- rhombohedral In2Te [R-3m], P = 4 GPa: SCAN+rVV10 computed band gap 0.0 eV
- rhombohedral PbSnS2 [R3m]: LDA (remark: without LO-TO splitting) top optical phonon 240 cm-1